First-principles data

PBEsol predicts that Al substituting for Ga (site 4 of 8) in Ga2AsSb (Cm) (1 in 24) has a substitution energy E_sub of 0.0 eV.

HSE06 gives La_Sc in hexagonal delafossite ScCuO2 (1 in 8) an a of 3.312 Å, a length of lattice vector c of 11.38 Å, an average nearest-neighbor distance at the 6-coordinate dopant site of 2.342 Å and a change in average atomic volume of 4.954 %.

PBEsol+D3(BJ) gives a two-dimensional (2D) nanosheet of As2Se3 (#164) (2 layers) an effective mass of electrons of 0.09 mₑ.

PET-OMat-S (machine-learned potential) gives Si_Co⁰ in HfCoSi (#129) (24-atom cell, from the pure elements) a formation energy E_f of 1.1 eV.

HSE06 predicts that the (10-10) surface of LaIrSn (P-62m) (6.4 Å film) has an electronic density of states near the Fermi level (within about 0.2 eV) of 0.491 states/eV per atom.

PET-MAD-S 1.6 (machine-learned potential) predicts that Sc substituting for W in WAlO4 (Cmmm) (1 in 4) has a substitution energy E_sub of -3.6 eV.

PET-OMat-S (machine-learned potential) predicts that Cl_S in Ga4TeSe2S (#156) (1 in 4) (remark: doubtful: it includes the strain energy of another functional's geometry) has a substitution energy E_sub of 0.2 eV.

PET-OMat-S (machine-learned potential) predicts that Li_Ge in Ge2N2O (#8) (1 in 12) has a substitution energy E_sub of 5.2 eV.

r2SCAN gives Bi_Nb (site 2 of 3) in ordered Ta0.25Nb0.75N (#38) (1 in 9) a calculated HOMO-LUMO gap of 0.031 eV.

r2SCAN+rVV10 predicts that ordered SnTe0.75S0.25 (#36) has a crystal density of 6.013 g/cm3, an average nearest-neighbour interatomic distance of 2.790 Å, an a of 8.651 Å, a lattice parameter b of 9.460 Å, a length of lattice vector c of 12.01 Å and an average distance d_avg from S to the 3 nearest atoms of 2.640 Å.

PBEsol gives Ta2MoN3 (P-6m2) an average volume per atom of 10 Å^3/atom.

r2SCAN0 predicts that SrSiV2O8 (#147) has a calculated largest gap near EF of 5.541 eV and a calculated HOMO-LUMO gap of 5.541 eV.

r2SCAN predicts that the (110) surface of Mo4Cr (#87) (4.9 Å film) has an E_vac − EF of 4.2 eV.

r2SCAN gives Li_i⁰ in filled skutterudite ThFe4P12 (34-atom cell) a calculated largest gap near EF of 0.313 eV and a calculated HOMO-LUMO gap of 0.000 eV.

r2SCAN gives Vac_Sn⁰ (site 4 of 4) in Au3Cu5Sn8 (#164) (48-atom cell, from the pure elements) a formation energy E_f of 1.2 eV.

r2SCAN gives the (11-20) surface of BaCuSb (P63/mmc) (9.1 Å film) a calculated energy band gap of 0.9 eV.

PET-OMat-S (machine-learned potential) predicts that TiCo2Al2 (#107) (remark: without LO-TO splitting) has a maximum zone-center phonon frequency (no LO-TO splitting) of 350 cm^-1.

PBEsol predicts that the (110) surface of ScAuAg (#107) (5.0 Å film) has an E_vac − EF of 4.0 eV.

PBEsol predicts that a neutral Li interstitial in Cs2SrMnBr6 (P-3m1) (30-atom cell) has a total spin moment per cell of 14 μB and a maximum spin magnetic moment on a single atom of 4.381 μB.

HSE06 gives Ru_Al⁰ in La6RuNi4Al3Sn (#187) (30-atom cell) (remark: doubtful: the average over energy may be far from the value at the Fermi level itself, and can even change the other way) an electronic density of states near the Fermi level (within about 0.4 eV) of 0.552 states/eV per atom.

PBEsol predicts that the (11-20) surface of MgSnO3 (#161) (7.9 Å film) has a surface energy of 1.6 J m-2.

r2SCAN predicts that a neutral S-on-Se antisite (site 1 of 3) in Cd2Hg2SSe3 (P3m1) (32-atom cell, from the pure elements) has a formation energy E_f of -0.1 eV.

PBEsol gives a (10-10) slab of WRu5 (about 8 Å thick ({11-20} on the underlying hexagonal axes)) an electronic density of states near the Fermi level (within about 0.2 eV) of 1.283 states/eV per atom.

SG4 predicts that Al substituting for B in TaMo2B2 (P4/mbm) (1 in 12) has a substitution energy E_sub of 2.1 eV.